Simulation summary

Formula & Space group & System & Method & Remark & Result & measured \\
\hline
pašavaite (Pd3Pb2Te2) & - & - & r²SCAN & - & density of states within about 0.4 eV of the Fermi energy 0.306 states/eV per atom & - \\
CaO & P63/mmc, no. 194 & (10-10) surface plane, slab thickness = 10.3 Å & LDA & - & calculated E_g (direct) 2.584 eV & bulk CaO (NaCl structure, Fm-3m): smallest direct gap = 6.88 eV (2 K, at X) \\
ordered SrMn2Si0.5Ge1.5 & Amm2, no. 38 & - & PBEsol & doubtful: it relaxed to a cell whose proportions differ from the given one's by over 8% & formation energy -0.3 eV atom⁻¹ & - \\
ZnTa2O6 & P42/mnm, no. 136 & (001) surface plane, slab thickness = 13.7 Å & OFR2 & - & conduction band minimum below the vacuum level 4.5 eV & - \\
Pt5AgSi & P4/mmm, no. 123 & Al atom occupying a Si lattice site, sublattice concentration 1/4 & r²SCAN+SOC & - & density of states within about 0.4 eV of the Fermi energy 0.699 states/eV per atom & - \\
Y7Co2Te2 & Imm2 & S substituting for Te (8-fold site), 1 in 6 & vdW-DF3-opt2 & doubtful: it includes the strain energy of another functional's geometry & substitutional energy -1.0 eV & - \\
K2Pd3Se4 & Fddd, no. 70 & neutral K vacancy defect, relative to the pure elements, supercell of 36 atoms & MACE-MPA-0 (machine-learned potential) & - & formation energy E_f 2.2 eV & - \\
ordered Hg0.4Zn0.6Se & Imm2, no. 44 & - & Stillinger-Weber (force field) & without LO-TO splitting & highest optical phonon frequency at Γ 322 cm⁻¹ & - \\